Computed values

With r2SCAN, we obtain for monoclinic La$_6$AgAu$_3$ (P2$_1$/m) a number of electrons in occupied 5d states per La atom of 2.3, an occupied La 5d band centre relative to E$_F$ of -1.67 eV, a number of electrons in occupied 4f states per La atom of 0.1, an occupied La 4f band centre relative to E$_F$ of -1.71 eV, a number of electrons in occupied 4d states per Ag atom of 9.7 and an occupied Ag 4d band centre relative to E$_F$ of -5.11 eV.
Calculations on orthorhombic Hf$_2$As (Pnma) with r2SCAN yield a number of electrons in occupied 5d states per Hf atom of 3.2, an occupied Hf 5d band centre relative to E$_F$ of -2.03 eV, a number of electrons in occupied 4s states per As atom of 1.4, an occupied As 4s band centre relative to E$_F$ of -12.05 eV, a number of electrons in occupied 4p states per As atom of 3.6 and an occupied As 4p band centre relative to E$_F$ of -4.24 eV.
Calculations on rhombohedral Cs$_6$PoO$_6$ (R$\bar{3}$) with r2SCAN yield a number of electrons in occupied 5p states per Cs atom of 5.9, an occupied Cs 5p band centre relative to the VBM of -8.01 eV, a number of electrons in occupied 6p states per Po atom of 1.4, an occupied Po 6p band centre relative to the VBM of -3.60 eV, a number of electrons in occupied 2p states per O atom of 5.2 and an occupied O 2p band centre relative to the VBM of -0.97 eV.
With r2SCAN, we obtain for W6Mo (R-3) a number of electrons in occupied 5d states per W atom of 4.9, an occupied W 5d band centre relative to E$_F$ of -3.24 eV, a number of electrons in occupied 4d states per Mo atom of 5.2 and an occupied Mo 4d band centre relative to E$_F$ of -3.13 eV.
Calculations on monoclinic Sr$_3$Pd$_4$Al$_7$ (C2/m) with r2SCAN yield a number of electrons in occupied 4d states per Pd atom of 9.4, an occupied Pd 4d band centre relative to E$_F$ of -3.57 eV, a number of electrons in occupied 3p states per Al atom of 2.4 and an occupied Al 3p band centre relative to E$_F$ of -2.84 eV.
Calculations on tetragonal MgTi$_2$Pd$_9$ (P4/mmm) with r2SCAN yield a number of electrons in occupied 3d states per Ti atom of 2.6, an occupied Ti 3d band centre relative to E$_F$ of -2.51 eV, a number of electrons in occupied 4d states per Pd atom of 9.3 and an occupied Pd 4d band centre relative to E$_F$ of -2.92 eV.
With r2SCAN, we obtain for Eu2Zn(BO3)2 (C2/m) a number of electrons in occupied 2p states per B atom of 1.0, an occupied B 2p band centre relative to the VBM of -8.62 eV, a number of electrons in occupied 2p states per O atom of 4.9 and an occupied O 2p band centre relative to the VBM of -6.93 eV.
Calculations on monoclinic C$_2$H$_5$N$_9$Te (P2$_1$/c) with r²SCAN+rVV10 yield a number of electrons in occupied 5s states per Te atom of 1.7, an occupied Te 5s band centre relative to the VBM of -10.45 eV, a number of electrons in occupied 5p states per Te atom of 2.5 and an occupied Te 5p band centre relative to the VBM of -4.75 eV.
With r2SCAN, we obtain for Ca3Zn6Ga5 (Pmmn) a number of electrons in occupied 3d states per Zn atom of 10, an occupied Zn 3d band centre relative to E$_F$ of -7.61 eV, a number of electrons in occupied 4s states per Ga atom of 1.5, an occupied Ga 4s band centre relative to E$_F$ of -6.36 eV, a number of electrons in occupied 4p states per Ga atom of 3.2 and an occupied Ga 4p band centre relative to E$_F$ of -2.63 eV.
With r2SCAN, we obtain for CsPaWO6 (Imma) a number of electrons in occupied 5d states per W atom of 3.0, an occupied W 5d band centre relative to the VBM of -4.27 eV, a number of electrons in occupied 2p states per O atom of 4.7 and an occupied O 2p band centre relative to the VBM of -2.20 eV.
With r2SCAN, we obtain for trigonal Na$_2$AcCrH$_8$ (P$\bar{3}$m1) a number of electrons in occupied 6d states per Ac atom of 1.8, an occupied Ac 6d band centre relative to the VBM of -2.01 eV, a number of electrons in occupied 5f states per Ac atom of 0.4, an occupied Ac 5f band centre relative to the VBM of -1.52 eV, a number of electrons in occupied 3d states per Cr atom of 4.9 and an occupied Cr 3d band centre relative to the VBM of -1.57 eV.
With r²SCAN+rVV10, we obtain for C10H8CoN6O4S2 (P-1) a number of electrons in occupied 2p states per N atom of 2.8, an occupied N 2p band centre relative to the VBM of -6.44 eV, a number of electrons in occupied 1s states per H atom of 0.6, an occupied H 1s band centre relative to the VBM of -7.78 eV, a number of electrons in occupied 3p states per S atom of 4.3 and an occupied S 3p band centre relative to the VBM of -2.43 eV.
With r2SCAN, we obtain for orthorhombic Dy$_2$PdGe$_6$ (Cmce) a number of electrons in occupied 4p states per Ge atom of 2.7 and an occupied Ge 4p band centre relative to E$_F$ of -3.46 eV.
Calculations on monoclinic Cu$_4$CoGe$_2$S$_7$ (C2) with r2SCAN yield a number of electrons in occupied 3d states per Cu atom of 9.7, an occupied Cu 3d band centre relative to the VBM of -2.13 eV, a number of electrons in occupied 3d states per Co atom of 7.5, an occupied Co 3d band centre relative to the VBM of -2.88 eV, a number of electrons in occupied 4s states per Ge atom of 1.3 and an occupied Ge 4s band centre relative to the VBM of -10.80 eV.
With r2SCAN, we obtain for triclinic Cu$_3$OF$_5$ (P1) a number of electrons in occupied 3d states per Cu atom of 9.0, an occupied Cu 3d band centre relative to E$_F$ of -2.62 eV, a number of electrons in occupied 2p states per O atom of 5.0, an occupied O 2p band centre relative to E$_F$ of -2.78 eV, a number of electrons in occupied 2p states per F atom of 5.7 and an occupied F 2p band centre relative to E$_F$ of -4.56 eV.
Calculations on Y2GeTaN5 (Cmc21) with r2SCAN yield a number of electrons in occupied 5d states per Ta atom of 2.7, an occupied Ta 5d band centre relative to the VBM of -3.72 eV, a number of electrons in occupied 2p states per N atom of 4.2 and an occupied N 2p band centre relative to the VBM of -2.75 eV.
Calculations on orthorhombic ordered GeSe$_{0.5}$S$_{0.5}$ (Pmc2$_1$) with r²SCAN+rVV10 yield a number of electrons in occupied 4s states per Ge atom of 1.8, an occupied Ge 4s band centre relative to the VBM of -6.80 eV, a number of electrons in occupied 4p states per Ge atom of 2.0, a number of electrons in occupied 4p states per Se atom of 4.3, an occupied Se 4p band centre relative to the VBM of -3.14 eV and a number of electrons in occupied 3p states per S atom of 4.4.
With r2SCAN, we obtain for monoclinic Sr$_2$Pt$_6$SnSi (C2/m) a number of electrons in occupied 3p states per Si atom of 2.9 and an occupied Si 3p band centre relative to E$_F$ of -4.32 eV.
With r²SCAN+rVV10, we obtain for orthorhombic PbTe (Cmcm) a number of electrons in occupied 6s states per Pb atom of 1.9, an occupied Pb 6s band centre relative to the VBM of -7.55 eV, a number of electrons in occupied 6p states per Pb atom of 1.8, a number of electrons in occupied 5s states per Te atom of 1.8, an occupied Te 5s band centre relative to the VBM of -10.48 eV and a number of electrons in occupied 5p states per Te atom of 4.4.
With r2SCAN, we obtain for tetragonal Zr$_2$Cu$_2$Zn (P4/mbm) a number of electrons in occupied 4d states per Zr atom of 3.3, an occupied Zr 4d band centre relative to E$_F$ of -1.97 eV, a number of electrons in occupied 3d states per Cu atom of 9.6, an occupied Cu 3d band centre relative to E$_F$ of -3.74 eV, a number of electrons in occupied 3d states per Zn atom of 9.9 and an occupied Zn 3d band centre relative to E$_F$ of -6.95 eV.
Calculations on orthorhombic KHgSbTe$_3$ (Cmc2$_1$) with r²SCAN+rVV10 yield a number of electrons in occupied 3p states per K atom of 6.0, an occupied K 3p band centre relative to the VBM of -14.42 eV, a number of electrons in occupied 5d states per Hg atom of 10, an occupied Hg 5d band centre relative to the VBM of -7.17 eV, a number of electrons in occupied 5s states per Sb atom of 1.9 and an occupied Sb 5s band centre relative to the VBM of -8.82 eV.
Calculations on orthorhombic MoFe$_2$Ge$_3$ (Pmc2$_1$) with r2SCAN yield a number of electrons in occupied 4p states per Ge atom of 2.8 and an occupied Ge 4p band centre relative to E$_F$ of -3.61 eV.
Calculations on monoclinic (SBr$_3$)(AsF$_6$) (P2$_1$/c) with r²SCAN+rVV10 yield a number of electrons in occupied 4p states per Br atom of 4.8, an occupied Br 4p band centre relative to the VBM of -1.45 eV, a number of electrons in occupied 2p states per F atom of 5.6 and an occupied F 2p band centre relative to the VBM of -3.19 eV.
Calculations on tetragonal Sr$_2$Rh$_4$GaAs$_3$ (P$\bar{4}$m2) with r2SCAN yield a number of electrons in occupied 4s states per As atom of 1.6, an occupied As 4s band centre relative to E$_F$ of -11.90 eV, a number of electrons in occupied 4p states per As atom of 3.7 and an occupied As 4p band centre relative to E$_F$ of -4.15 eV.
Calculations on tetragonal LaCo$_2$SnSb (P4/nmm) with r2SCAN yield a number of electrons in occupied 5p states per Sb atom of 3.6 and an occupied Sb 5p band centre relative to E$_F$ of -3.61 eV.
With r2SCAN, we obtain for orthorhombic Fe$_2$Co (Cmmm) a number of electrons in occupied 3d states per Fe atom of 6.7, an occupied Fe 3d band centre relative to E$_F$ of -2.72 eV, a number of electrons in occupied 3d states per Co atom of 7.7 and an occupied Co 3d band centre relative to E$_F$ of -2.91 eV.
Calculations on triclinic C$_{16}$H$_{18}$NO$_3$P (P$\bar{1}$) with r²SCAN+rVV10 yield a number of electrons in occupied 2p states per C atom of 2.9, an occupied C 2p band centre relative to the VBM of -4.47 eV, a number of electrons in occupied 1s states per H atom of 0.7, an occupied H 1s band centre relative to the VBM of -5.10 eV, a number of electrons in occupied 3p states per P atom of 1.1 and an occupied P 3p band centre relative to the VBM of -6.39 eV.
With r²SCAN+rVV10, we obtain for orthorhombic KAgZnSe$_2$ (Cmme) a number of electrons in occupied 3p states per K atom of 6.0, an occupied K 3p band centre relative to the VBM of -14.31 eV, a number of electrons in occupied 4d states per Ag atom of 9.8, an occupied Ag 4d band centre relative to the VBM of -3.87 eV, a number of electrons in occupied 3d states per Zn atom of 10 and an occupied Zn 3d band centre relative to the VBM of -6.81 eV.
Calculations on triclinic C$_6$H$_6$FeN$_3$O$_2$S (P$\bar{1}$) with r²SCAN+rVV10 yield a number of electrons in occupied 3d states per Fe atom of 6.5, an occupied Fe 3d band centre relative to the VBM of -1.84 eV, a number of electrons in occupied 2p states per C atom of 2.8, an occupied C 2p band centre relative to the VBM of -4.92 eV, a number of electrons in occupied 2p states per O atom of 3.9 and an occupied O 2p band centre relative to the VBM of -6.17 eV.
Calculations on orthorhombic Ag$_2$PdCl$_5$ (Cmcm) with r²SCAN+rVV10 yield a number of electrons in occupied 4d states per Ag atom of 9.9, an occupied Ag 4d band centre relative to E$_F$ of -2.33 eV, a number of electrons in occupied 4d states per Pd atom of 8.5, an occupied Pd 4d band centre relative to E$_F$ of -3.42 eV, a number of electrons in occupied 3p states per Cl atom of 5.4 and an occupied Cl 3p band centre relative to E$_F$ of -3.30 eV.
Calculations on orthorhombic Bi$_2$PaMoO$_8$ (Cmmm) with r2SCAN yield a number of electrons in occupied 6s states per Bi atom of 1.8, an occupied Bi 6s band centre relative to the VBM of -9.23 eV, a number of electrons in occupied 6p states per Bi atom of 1.2, an occupied Bi 6p band centre relative to the VBM of -5.27 eV, a number of electrons in occupied 6d states per Pa atom of 1.5 and an occupied Pa 6d band centre relative to the VBM of -4.89 eV.
With r2SCAN, we obtain for orthorhombic La$_3$Co$_2$In$_7$ (Cmmm) a number of electrons in occupied 5s states per In atom of 1.1, an occupied In 5s band centre relative to E$_F$ of -5.40 eV, a number of electrons in occupied 5p states per In atom of 2.1 and an occupied In 5p band centre relative to E$_F$ of -2.24 eV.